Q: What does rVV10 give for monoclinic tin telluride (space group P2_1/m, monoclinic)?
A: The calculated density is 6.071 g cm⁻³, the nearest-neighbor distance averaged over all atoms is 2.975 Å, the unit cell dimension a is 4.568 Å, the unit-cell parameter b is 4.645 Å, the lattice constant c is 6.686 Å and the lattice angle β of the conventional cell is 108.3 deg.
In the lab, SnTe (Fm-3m) shows a density of 6.5 g/cm³.

Task: estimate the r²SCAN result for tetragonal Cu3CS4 (space group I-42m, tetragonal).
Answer: calculated density 4.478 g cm⁻³, nearest-neighbor distance averaged over all atoms 2.013 Å, unit cell dimension a 5.026 Å, lattice constant c 9.714 Å and mean C-site bond distance (CN = 4) 1.860 Å